First-principles data

We ran HSE06 hybrid DFT on a Sr substitutional on Hf in monoclinic hafnium(IV) oxide (charge -1, spin 1/2, about C1 symmetry, nucleus: O with 2 Hf at 2.02 to 2.09 Å, 1 O at 2.09 Å and 1 Sr at 2.38 Å, with the most spin) (remark: this charge is never the stable one) and found that its atomic p spin population ρ<sub>p</sub> (PAW sphere) is 0.482 electrons.

When a Bi substitutional on Al in sapphire (aluminum(III) oxide) (charge +1, spin 1/2, about C3 symmetry, nucleus: O with 3 Al at 1.87 to 2.01 Å and 1 Bi at 2.22 Å, 2.22 Å from the atom with the most spin, mean of 3 alike) is calculated with HSE06 hybrid DFT, the atomic p spin population ρ<sub>p</sub> (PAW sphere) is 0.050 electrons.